{"formula": "amorphous GeS2", "case": "reaction Ge-S + NH3 → Ge-NH2 + H-S of one molecule with one Ge-S bond, at one 2.21 Å bond picked as typical, with the attacked Ge bonded to 4 S, and the leaving S to 2 Ge at an angle of 99° to the bond", "xc": "r2SCAN+rVV10", "remark": "this method missed its lab check on reaction energies; a learned potential made the glass", "free energy of reaction (each gas at 1 bar, 25 °C) [eV]": 0.93, "free energy of reaction (each gas at 1 bar, 400 °C) [eV]": 1.47, "free energy of reaction (each gas at 1 bar, 900 °C) [eV]": 2.14}
{"formula": "non-crystalline SiBCN with 8 atom % H (represented by Si₂₈B₂₄N₅₄C₈H₁₀)", "case": "reaction Si-N + CH3OH → Si-OCH3 + H-N of one molecule with one Si-N bond, for one representative 1.79 Å Si–N bond, attacked Si coordinated by 4 N, leaving N by 3 Si, at 114° and 132° to the breaking bond", "xc": "r2SCAN+rVV10", "remark": "this method missed its lab check on reaction energies; the glass is a bond-switching model; other bonds change too; this glass's gap and easiest reactions may be those of defects; the attacked bond doesn't fully break", "free energy of reaction (each gas at 1 bar, 25 °C) [eV]": 2.39, "free energy of reaction (each gas at 1 bar, 400 °C) [eV]": 3.16, "free energy of reaction (each gas at 1 bar, 900 °C) [eV]": 4.14}